DFT results

Cu7GaSi2 (100) surface [I4/mmm], 7.9 Å thick by r2SCAN meta-GGA → average nearest-neighbor distance ⟨d_NN⟩ 2.349 angstrom, slab thickness d between the centres of the outermost atoms 7.461 angstrom, smallest interatomic separation 2.264 angstrom